## Cd1 O3 Sr2 (Imm2), biaxial ε∥ = +2.4%, (001) plane
DFT-r2SCAN results
remark: without LO-TO splitting
highest-frequency Γ mode without LO–TO splitting: 456 1/cm

## NiAs-type ScTe (P63/mmc), +2% biaxial strain in the (11-20) plane, other dimensions held
MACE-MPA-0 (machine-learned potential) results
remark: without LO-TO splitting
highest-frequency Γ mode without LO–TO splitting: 155 1/cm